| Crystal | Symmetry | System | Theory | Remark | Result |
|---|---|---|---|---|---|
| amorphous Si3N4 with 4.3×10¹⁴ cm⁻² NH2 and 4.3×10¹⁴ cm⁻² NH | - | reaction Ru(chd)(CO)3 → Ru(chd)(CO)2* + CO (Ru(chd)(CO)3 = tricarbonyl(1,3-cyclohexadiene)ruthenium) at a full inhibitor layer of acetic acid (bound by AcOH + NH2* → C2H3O2* + NH3; 4.3 per nm²), less one molecule per cell,, 1.16 nm² cell | r2SCAN+rVV10 | an unconfirmed saddle; one patch of a glass that a learned potential made; the slab has a lower form | reacting Ru-N distance at the transition state 2.95 Å; reacting Ru-C distance at the transition state 2.84 Å |
| cubic nickel monoaluminide | Pm-3m, no. 221 | Fe_Al at the (112) APB, with a shift of 1/2[11-1] | r2SCAN | not checked against measurements; this method probably overstates the magnetism | segregation energy (on the site nearest the fault plane, negative if bound) -0.301 eV |
| H interstitial near the m-HfO2(001)/a-SiO2 interface | - | 0.5 Å into the amorphous SiO2 from interface 1, bonded to 1 O at charge +1, bonded to 2 Hf at charge -1 | r2SCAN | one site in one model; one charge is only metastable; the H stays a proton, with its electrons on the stack's own atoms; the same calculation in HSE06 missed its lab check | transition level above valence band of monoclinic HfO2 (+1/0) 5.19 eV |
| isolated Pd⁰–Os⁰ atom pair | - | lowest electronic state found, spin-unrestricted | scalar-relativistic PBE0 | unlike r2SCAN's | net number of unpaired spins (1.4 Å apart) 0.00; net number of unpaired spins (1.6 Å apart) 2 |
| gaseous SiF(NHMe) | - | name: fluoro(methylamido)silicon | ωB97M-V//ωB97X-D3(BJ) | not checked against measurements | vertical ionization energy 9.54 eV; adiabatic ionization energy 9.11 eV |
| amorphous In-Ga-Zn oxide (In:Ga:Zn = 3:1:1) | - | O atom (bonded to 1 In, 1 Ga and 1 Zn; to 1 In and 2 Ga without the defect; 2.32 Å from the defect) at an O vacancy (charge +2; the missing O was bonded to 2 In, 1 Ga and 1 Zn; nearest metals Zn at 2.1 Å, In at 2.5 Å, In at 2.5 Å, Ga at 2.7 Å and In at 3.5 Å) | LAK on r2SCAN geometries | such values missed their lab check; a learned potential made the glass; includes a lasting rearrangement of the glass | quadrupole coupling C_Q of ¹⁷O 4.38 MHz |
| SiHCl3* → SiCl3* + H* on the Si-terminated tetragonal WSi2(112) surface | - | - | harmonic transition-state theory on RPBE//rev-vdW-DF2 | the reactant is unbound in this method, so this means little | log10 of the forward rate constant in s⁻¹ (200 °C) 5.7; log10 of the forward rate constant in s⁻¹ (300 °C) 6.8; log10 of the forward rate constant in s⁻¹ (400 °C) 7.6 |
| the gas-phase reaction BHI2 → BI + HI | - | - | optB88-vdW//PBE0-D3(BJ) | not checked against measurements | reaction enthalpy at 298 K 335.3 kJ/mol |
| O_i at the (10-12) twin boundary in WC-type TaN | - | most stable interstitial site, one solute atom per 0.69 nm² | r2SCAN | not checked against measurements | segregation energy from an interstitial site in bulk TaN (negative if bound) -3.31 eV |
| clean Ru(0001) compared with amorphous SiO2 with an OH density of 4.1 nm⁻² | - | initial uptake of tricarbonyl(trimethylenemethane)ruthenium after the inhibitor 3-hexyne (100 Pa; a layer with a one-molecule gap in each cell wherever it stays), precursor at 10 Pa | transition-state theory on rev-vdW-DF2//r2SCAN+rVV10 (no better than guessing on published processes) | this method missed its lab check on sticking probabilities; first steps on ideal surfaces, not a film's selectivity; one patch of a glass that a learned potential made; the limits are for a further step that takes 1 s or no time; the reference surface relaxed to a lower form; the slab has a lower form; this approach missed its lab check on selectivity; uptake on Ru(0001) is rough | lower limit of log10 of the uptake rate on Ru(0001) over that on SiO2 (250 °C) -5.7; lower limit of log10 of the uptake rate on Ru(0001) over that on SiO2 (350 °C) -4.7; upper limit of log10 of the uptake rate on Ru(0001) over that on SiO2 (250 °C) -3.4; upper limit of log10 of the uptake rate on Ru(0001) over that on SiO2 (350 °C) -0.7 |
| second intermediate in the aqueous cleavage of the Si-H bond of Si(GeH3)F2-H (a cluster model of SiGe) by HF2⁻ | - | 3 further explicit waters, etchant at 1 mol/L, associative path; at this point: adduct | B3LYP-D4/C-PCM | - | Si-H distance (bond to the leaving group) 1.500 Å |
| (111)-oriented CoSi2 with a bare surface ending in the atomic planes Si, Co, Si | - | surface Co atom (bonded to 7 Si, and to Br of the adsorbate; 0.5 Å below the adsorbate-free surface's top heavy atom; one of 2 alike) beside reacted Br2 (split into 2 × Br (on Co and Si)), coverage 0.91 per nm² | PBEsol ΔSCF on r2SCAN+rVV10 geometries | its lab check passed, but had no case like this; other products may be lower | core-level Co 2p3/2 binding-energy shift (relative to the substrate's own line) -0.29 eV |
| Co5 cluster on Cu(111) | - | lowest form found, unreacted with the surface | r2SCAN+rVV10 | this method missed its lab check | binding energy per atom against isolated adatoms (positive if bound) 0.55 eV; energy to detach one atom as an isolated adatom 0.88 eV; binding energy per atom against free atoms (positive if bound) 3.69 eV; energy to split into adsorbed clusters of 3 and 2 atoms 1.28 eV |
| CH overlayer on Mo(111) | - | 1.2 nm² cell | optB88-vdW//rev-vdW-DF2 | at best metastable in rev-vdW-DF2; lies above a mixture of thinner and denser layers in rev-vdW-DF2 | mean formation energy per adsorbate (6.7 per nm², against CH4(g) and H2(g)) 0.60 eV |
| amorphous SiO2 with 4.1 OH/nm² | - | band of the bend of OH bonded to Si (mixed with the Si-O stretch of OH bonded to Si; motion of the slab's own bonds; the lower in wavenumber of 2 such; one mode per cell) at the reacting site before the step O-H* + O-SiH3* → (O)2SiH2* + H2 (earlier: SiH3(NiPr2) binds at O-H and loses NiPr2 as HNiPr2), 1.5 nm² cell | PBEsol | not checked against measurements; one small patch, and a learned potential made the glass; rough, from few k-points | infrared intensity (per cell, summed over both in-plane directions) 8.3 km/mol |
| a single Ir adatom on Ru(0001), with a full layer of H in fcc hollows | - | including any reaction with the surface | r2SCAN+rVV10 | this method missed its lab check; it reacts with the surface, and a lower structure may well be missing | binding energy against the free atom (positive if bound) 5.55 eV |
| wurtzite aluminium nitride | P6_3mc, no. 186 | Cl(N), charge +1, spin 1/2, about Cs symmetry, nucleus: Al with 4 N at 1.87 to 1.90 Å, 3.32 Å from the atom with the most spin | PBEsol on HSE06 geometries | the isotropic part lacks core polarization | isotropic ²⁷Al hyperfine coupling a 53.4 MHz; axial ²⁷Al hyperfine coupling b (A∥ = a + 2b) 1.16 MHz |
| amorphous HfO2 with 6.7 OH/nm² | - | reaction Hf(NMe2)4 → HfC8H24N4(H)* (in which the surface's O-H bond parts, with what it took from the surface in brackets; Hf(NMe2)4 = tetrakis(dimethylamido)hafnium) at a full inhibitor layer of (dimethylamino)trimethylsilane (bound by SiMe3(NMe2) + H* → SiC3H9* + C2H7N; 2.5 per nm²), less one molecule per cell,, 1.19 nm² cell, gas at 10 Pa | transition-state theory on HSE06-D3(BJ)//r2SCAN+rVV10 | not checked against measurements; from a constrained structure, not a true saddle; one patch of a glass that a learned potential made; with estimated vibrations | log10 of the rate constant of the reaction from the adsorbed state in s⁻¹ (250 °C) 7.1 |
| hydroxylated m-ZrO2(-111), bridging OH coverage 4.5 nm⁻² | - | reaction [C4H8O]H* + Hf(NMe2)4 → [C4H8O]Hf(NMe2)3* + HNMe2 (Hf(NMe2)4 = tetrakis(dimethylamido)hafnium) at a full inhibitor layer of butanal (bound by butanal + H* → C4H9O*; 3.0 per nm²), less one molecule per cell,, 1.33 nm² cell, gas at 10 Pa | transition-state theory on ωB97M-V//r2SCAN+rVV10 | not checked against measurements; an unconfirmed saddle; with estimated vibrations | log10 of the rate constant of the reaction from the adsorbed state in s⁻¹ (250 °C) -2.0 |
| Co(0001), with a full layer of H in fcc hollows | - | band of the up-and-down vibration of H bonded to three Co (mixed with the in-plane vibration of H bonded to three Co; 16 modes per cell), 0.8 nm² cell | r2SCAN+rVV10 | such values missed their lab check in r2SCAN+rVV10 | harmonic wavenumber (intensity-weighted mean) 1185 cm-1; harmonic wavenumber with D in place of H 838 cm-1 |
| gas-phase reaction SeH(SiH3) → SeH + SiH3 | - | - | PBE0-D3(BJ) | - | bond dissociation enthalpy at 298 K 313.3 kJ/mol; reaction entropy at 298 K and 1 bar 135 J/(mol K) |
| amorphous In-Ga-Zn oxide (In:Ga:Zn = 2:2:1) | - | hydroxyl's H at interstitial H (charge +1) | LAK on r2SCAN geometries | such values missed their lab check, which had only other elements; a learned potential made the glass; some sites include a lasting rearrangement of the glass | size of the quadrupole coupling C_Q of ²H (mean over the 3 sites where its O is bonded to 2 In and 1 Ga) 0.256 MHz; size of the quadrupole coupling C_Q of ²H (mean over the 4 sites where its O is bonded to 2 In and 1 Zn) 0.239 MHz; size of the quadrupole coupling C_Q of ²H (mean over the 3 sites where its O is bonded to 3 In) 0.215 MHz; size of the quadrupole coupling C_Q of ²H (mean over the 5 sites where its O is bonded to 1 In and 1 Ga) 0.176 MHz; size of the quadrupole coupling C_Q of ²H (mean over the 4 sites where its O is bonded to 1 In, 1 Ga and 1 Zn) 0.264 MHz; size of the quadrupole coupling C_Q of ²H (mean over the 3 sites where its O is bonded to 1 In and 1 Zn) 0.248 MHz |
| IrCp(CO) adsorbed on Ir(111) | - | - | RPBE//rev-vdW-DF2 | the same calculation in rev-vdW-DF2 missed its lab check | formation energy (against Ir(s), CH4(g), H2O(g) and H2(g)) 7.54 eV |
| cubic ruthenium monoaluminide | Pm-3m, no. 221 | C(i), most stable site, C next to 2 Al and 4 Ru | r2SCAN | - | vibrational energy ħω of C in the fixed host (lowest of three modes) 68 meV; vibrational energy ħω of C in the fixed host (middle of three modes) 68 meV; vibrational energy ħω of C in the fixed host (highest of three modes) 106 meV |
| second transition state in the aqueous cleavage of the Si-F bond of Si(OSiH3)3-F (a cluster model of fluorinated SiO2) by H3PO4 | - | 3 further explicit waters, etchant at 1 mol/L, associative path; at this point: Si-F breaks and H transfer | ωB97M-V/SMD//B3LYP-D4 | - | Si-F Wiberg bond order (bond to the leaving group) 0.25; intrinsic atomic orbital charge on the central Si 1.90 e; intrinsic atomic orbital charge on the leaving F -0.59 e |
| H⁻ production by DEA to gas-phase InHI2 with InI2 as the neutral fragment | - | - | ωB97M-V//ωB97X-D3(BJ) | not checked against measurements | thermochemical threshold energy at 0 K 1.96 eV |
| heavily doped SiGe (F-43m) with 3.12% substitution of Ge by Ga ([Ga] = 7.3×10²⁰ cm⁻³) | - | ordered alloy, periodic array of neutral dopants, at the undoped r2SCAN lattice, no spin-orbit coupling | LAK on r2SCAN geometries | not checked against measurements | Fermi level below the valence band edge (undoped host with as many holes in jellium) 0.289 eV |
| isolated Cu⁰–Ag⁰ atom pair | - | lowest electronic state found, relative to the separate atoms | scalar-relativistic Hartree-Fock | not checked against measurements | interaction energy (2.2 Å apart) 0.169 eV |
| bare α-Al2O3(0001) | - | surface Al atom (bonded to H and 3 O; 0.3 Å above the adsorbate-free surface's top heavy atom) beside intact adsorbed trisilylamine, coverage 0.73 per nm² | r2SCAN ΔSCF on r2SCAN+rVV10 geometries | its lab check passed, but had no case like this; at best metastable, as a reacted form is lower | core-level Al 2p3/2 binding-energy shift (relative to the substrate's own line) -0.41 eV; initial-state part of the Al 2p3/2 shift (relative to the substrate's own line) -0.57 eV; final-state (screening) part of the Al 2p3/2 shift (relative to the substrate's own line) 0.16 eV |
| amorphous mixed oxide of indium, gallium and zinc in the atomic proportions 1:2:1 | - | Ga atom (bonded to 4 O; 2.34 Å from the defect) at interstitial H (charge -1; as a hydroxyl; nearest metals Ga at 2.3 Å, Zn at 2.3 Å, In at 2.6 Å, Ga at 2.8 Å and Ga at 3.0 Å) | LAK on r2SCAN geometries | such values missed their lab check; a learned potential made the glass; it may ionize in a larger cell; metals trap two of the electrons, and in HSE06 such forms are almost never as stable as charge +1 | quadrupole coupling C_Q of ⁷¹Ga -15.8 MHz |
| isolated H⁰–Cr⁰ atom pair | - | lowest electronic state found, relative to the separate atoms | scalar-relativistic Hartree-Fock | not checked against measurements | interaction energy (0.05 Å apart) 4865.9 eV; interaction energy (0.07 Å apart) 3094.0 eV; interaction energy (0.1 Å apart) 1842.8 eV; interaction energy (0.125 Å apart) 1305.4 eV; interaction energy (0.15 Å apart) 974.3 eV; interaction energy (0.2 Å apart) 596.4 eV |
| gas-phase reaction BH2(NHMe) → BH2 + NHMe | - | - | r2SCAN-D4//PBE0-D3(BJ) | not checked against measurements | bond dissociation enthalpy at 298 K 545.3 kJ/mol |